Crystal & Case & Theory & Remark & Result \\
\hline
(100)-oriented Si0.5Ge0.5 with a 2×1 surface whose dimer atoms each carry one F & etch step (*Ge)(*GeF)(*Si)SiF + F2(g) → (*GeF)(*Si)SiF2 + *GeF (F2 breaking the Si-Ge back bond), reacting Si initially bonded to F (1.59 Å), Si (2.35 Å), Ge (2.39 Å) and Ge (2.47 Å), breaking the 2.39 Å bond, cell area 1.22 nm² & r2SCAN+rVV10 & one random arrangement of the alloy & change in zero-point energy from the separated reactants to the product 0.06 eV \\
slab of Ge(111) whose top-layer atoms are each capped with one H & etch step (*Ge)2GeH2 → the surface without it + GeH2(g) (GeH2 leaving; once the site has reacted with 1 H2), periodic slab with a lateral area of 1.25 nm² & r2SCAN+rVV10 & includes the relief of any strain from the step before & zero-point energy correction to ΔE_rxn, products separated -0.17 eV \\